Simulation summary

Q: What does HSE give for a pair made of tin substituting for hafnium and aluminum substituting for hafnium in monoclinic hafnium(IV) oxide (charge 0, spin 1/2, about C1 symmetry, nucleus: O with 1 Al at 2.11 Å, 1 Hf at 2.28 Å and 1 Sn at 2.28 Å, with the most spin) (remark: a lower, rearranged state exists)?
A: The integrated p spin density inside the atomic PAW sphere is 0.699 electrons.

Task: estimate the HSE result for a pair made of an oxygen self-interstitial and hafnium substituting for yttrium in C-type yttrium sesquioxide (charge 0, spin 1/2, on the Y site with 6 O at a mean 2.28 Å, about C1 symmetry, nucleus: O with 4 Y at 2.23 to 2.32 Å, 2.82 Å from the atom with the most spin) (remark: this charge is never the stable one).
Answer: integrated p spin density inside the atomic PAW sphere 0.022 electrons

Task: estimate the HSE result for a pair made of an oxygen self-interstitial and indium substituting for gallium in beta-gallium sesquioxide [C2/m] (charge -1, spin 1/2, on the Ga site with 6 O at a mean 2.00 Å, about C1 symmetry, nucleus: O with 3 Ga at 1.80 to 1.97 Å, 4.54 Å from the atom with the most spin) (remark: this charge is never the stable one).
Answer: integrated p spin density inside the atomic PAW sphere 0.013 electrons

Q: What does HSE give for manganese substituting for hafnium in tetragonal hafnium(IV) silicate [I41/amd] (charge +1, spin 2, about Cs symmetry, nucleus: O with 1 Si at 1.66 Å and 1 Hf at 2.16 Å, 2.92 Å from the atom with the most spin) (remark: the ground state is unsure)?
A: The integrated p spin density inside the atomic PAW sphere is 0.604 electrons.